| Crystal | Symmetry | Method | Average imaginary part of the interband relative permittivity (800–2500 nm) |
|---|---|---|---|
| ZrTiCS | P63mc | r2SCAN | 35 |